[rev-vdW-DF2//r2SCAN+rVV10] clean Cu(111), reaction Ru(tmm)(CO)3 → Ru(CO)3* + tmm* (Ru(tmm)(CO)3 = tricarbonyl(trimethylenemethane)ruthenium) at a full inhibitor layer of octylphosphonic acid (bound by OctPO3H2 → PC8H18O3* + ½ H2; 5.4 per nm²), in-plane cell area 1.48 nm² (remark: not checked against measurements; a structure isn't fully relaxed; a surface atom is drawn up, over an unknown barrier; from a constrained structure, not a true saddle; its electronic state is in doubt; the inhibitors move aside, over an unknown barrier): transition-state energy referenced to the reactants at infinite separation = 4.30 eV, surface reaction barrier starting from the adsorbed state = 4.58 eV, TS energy on the inhibited surface relative to that on the uninhibited surface, each at its best site = 4.31 eV
[HSE06-D3(BJ)//r2SCAN+rVV10] hydroxylated m-ZrO₂(1̄11) with 4.5 × 10¹⁴ bridging OH/cm², reaction O-H* + MoCl5 → O-MoCl4* + HCl at a full inhibitor layer of ethanol (bound by EtOH + OH* → C2H5O* + H2O; 4.5 per nm²), less one molecule per cell,, in-plane cell area 1.33 nm² (remark: not checked against measurements): transition-state energy referenced to the reactants at infinite separation = -2.05 eV, surface reaction barrier starting from the adsorbed state = 0.02 eV, TS energy on the inhibited surface relative to that on the uninhibited surface, each at its best site = 0.40 eV, final-state energy with products adsorbed, relative to reactants at infinite separation = -2.82 eV, reaction energy from the separated reactants to the separated products = -2.39 eV
[optB88-vdW//r2SCAN+rVV10] w-CoO(0001) with a bridging OH density of 5.7 × 10¹⁴ cm⁻² (Co native oxide model), reaction MoO2Cl2 → MoO2Cl* + Cl* at a full inhibitor layer of 3-hexyne (bound by hexyne + H* → C6H11*; 2.8 per nm²), in-plane cell area 1.40 nm² (remark: not checked against measurements; from a constrained structure, not a true saddle; the top may be a constrained point on the way into the layer; this method nearly closes the oxide's gap): transition-state energy referenced to the reactants at infinite separation = 0.73 eV, TS energy on the inhibited surface relative to that on the uninhibited surface, each at its best site = 3.01 eV
[rev-vdW-DF2//r2SCAN+rVV10] bare W(110), reaction [C4H9S]* + HfCp2Me2 → Me* + [C4H9S]Hf(C5H5)2Me (HfCp2Me2 = bis(cyclopentadienyl)dimethylhafnium) at a full inhibitor layer of butanethiol (bound by BuSH → C4H9S* + ½ H2; 6.1 per nm²), 1.48 nm² cell (remark: not checked against measurements; from a constrained structure, not a true saddle): transition-state energy referenced to the reactants at infinite separation = 8.42 eV, surface reaction barrier starting from the adsorbed state = 8.81 eV
[HSE06-D3(BJ)//r2SCAN+rVV10] a-HfO₂ slab with 6.7 surface OH per nm², reaction O-H* + HfCp(NMe2)3 → O-Hf(C5H5)(NMe2)2* + HNMe2 (HfCp(NMe2)3 = (cyclopentadienyl)tris(dimethylamido)hafnium) at a full inhibitor layer of octylphosphonic acid (bound by OctPO3H2 + OH* → PC8H17O3* + H* + H2O; 5.0 per nm²), in-plane cell area 1.19 nm² (remark: not checked against measurements; a structure isn't fully relaxed; from a constrained structure, not a true saddle; one patch of a glass that a learned potential made; the reference layer relaxed to a lower form): transition-state energy referenced to the reactants at infinite separation = 17.51 eV, surface reaction barrier starting from the adsorbed state = 18.12 eV, TS energy on the inhibited surface relative to that on the uninhibited surface, each at its best site = 19.26 eV
[optB88-vdW//r2SCAN+rVV10] pristine TiN(100), reaction Co(iPr-amd)2 → C16H33CoN4* + H* (by C-H scission, with the H going to the surface's N; Co(iPr-amd)2 = bis(N,N'-diisopropylacetamidinato)cobalt), in-plane cell area 1.78 nm² (remark: r2SCAN+rVV10 missed its lab check on barriers): transition-state energy referenced to the reactants at infinite separation = -2.06 eV
[r2SCAN+rVV10] Si(100)-(2×1) surface with one NH₂ and one H per dimer and all NH₂ groups aligned on one side of the row, reaction N-H* + MoCl5 → N-MoCl4* + HCl at a full inhibitor layer of butanethiol (bound by BuSH + NH2* → C4H9S* + NH3; 3.4 per nm²), less one molecule per cell,, in-plane cell area 1.18 nm² (remark: not checked against measurements; from a constrained structure, not a true saddle; the products lie above the transition state): transition-state energy referenced to the reactants at infinite separation = -0.31 eV, TS energy on the inhibited surface relative to that on the uninhibited surface, each at its best site = 0.92 eV
[r2SCAN+rVV10] bare Mo(110), reaction Mo(cht)(CO)3 → Mo(cht)(CO)2* + CO* (Mo(cht)(CO)3 = tricarbonyl(cycloheptatriene)molybdenum) at a full inhibitor layer of acetic acid (bound by AcOH → C2H3O* + O* + ½ H2; 3.9 per nm²), less one molecule per cell,, 1.54 nm² cell (remark: not checked against measurements; a higher saddle may lie on the way): transition-state energy referenced to the reactants at infinite separation = -1.62 eV, surface reaction barrier starting from the adsorbed state = 0.28 eV, TS energy on the inhibited surface relative to that on the uninhibited surface, each at its best site = 3.98 eV